Computed values

zinc gallium selenide ZnGa<sub>2</sub>Se<sub>4</sub> (space group I-4), Zn-site Al (Al<sub>Zn</sub>), under +3% of biaxial strain in the (001) plane, 1 in 5 by DFT (PBE) (remark: doubtful) -> energy of substitution 0.4 eV
In2Ga2AsSb3 (space group P1), Ti substituting for Ga (next to 4 Sb), 1 in 8 by r²SCAN+D3(BJ) (remark: doubtful: it includes the strain energy of another functional's geometry) -> energy of substitution 0.8 eV
RuO2 (space group P42/mnm), F substituting for O, 1 in 16 by DFT (r2SCAN) -> energy of substitution -0.8 eV
titanium tungsten nitride TiWN<sub>2</sub> (space group P-6m2), W-site Mn (Mn<sub>W</sub>), 1 in 9 by MACE-MPA-0 (machine-learned potential) -> energy of substitution 0.4 eV
iridium palladium germanide IrPdGe (space group P4/nmm), Ge-site Si (Si<sub>Ge</sub>), 1 in 8 by DFT (PBEsol) -> energy of substitution -0.9 eV
ordered In<sub>0.5</sub>Al<sub>0.5</sub>P<sub>0.5</sub>As<sub>0.5</sub> (space group P3m1), Al-site Ga (Ga<sub>Al</sub>) (site 1 of 3), 1 in 9 by RPBE (remark: doubtful: it includes the strain energy of another functional's geometry) -> energy of substitution 0.4 eV
ordered Ta<sub>0.2</sub>Nb<sub>0.8</sub>N (space group P-6m2), Ta-site W (W<sub>Ta</sub>), 1 in 4 by DFT (PBEsol) -> energy of substitution 1.4 eV
vanadium tantalum niobium carbide VTaNbC<sub>3</sub> (space group P3m1), Nb-site Hf (Hf<sub>Nb</sub>), 1 in 4 by DFT (PBEsol) (remark: doubtful: the cells may differ in a second way, such as a distortion that only some of them made, so their differences needn't come from the stated change) -> energy of substitution -0.7 eV
MoSSe (space group P-6m2), S-site Te (Te<sub>S</sub>), 1 in 8 by PET-OMAD-S+D3(BJ) (machine-learned potential) -> energy of substitution 1.3 eV
strontium lanthanum iron oxide Sr<sub>2</sub>LaFeO<sub>6</sub> (space group R-3), Sr-site Ba (Ba<sub>Sr</sub>), 1 in 6 by WC (remark: doubtful: it includes the strain energy of another functional's geometry) -> energy of substitution 0.0 eV
In2Ga2As3Sb (space group R3m), Sn substituting for In (next to 4 As), 1 in 8 by DFT-LDA (remark: doubtful: it includes the strain energy of another functional's geometry) -> energy of substitution 0.7 eV
sinoite (Si<sub>2</sub>N<sub>2</sub>O), Si-site Ga (Ga<sub>Si</sub>), 1 in 12 by DFT (PBE) -> energy of substitution 4.1 eV